When C15H11FO (Cc) is calculated with r2SCAN+rVV10, the energy above hull is 218 meV/atom, the cohesive energy is 5.30 eV/atom and the density is 1.44 g/cm³.

When SrLa2Te4 (Cmcm) is calculated with r2SCAN+rVV10, the energy above hull is 75 meV/atom, the cohesive energy is 4.77 eV/atom, the density is 5.46 g/cm³ and the formation energy with spin-orbit coupling is -1.849 eV/atom.

When Pb5Zr3Ti2O15 (Cmm2) is calculated with r2SCAN meta-GGA, the energy above hull is 31 meV/atom, the cohesive energy is 5.96 eV/atom, the density is 7.83 g/cm³ and the formation energy with spin-orbit coupling is -2.569 eV/atom.

We ran r2SCAN+rVV10 on KNaCd2Br6 (R3) and found that its energy above hull is 57 meV/atom, its cohesive energy is 2.70 eV/atom and its density is 4.24 g/cm³.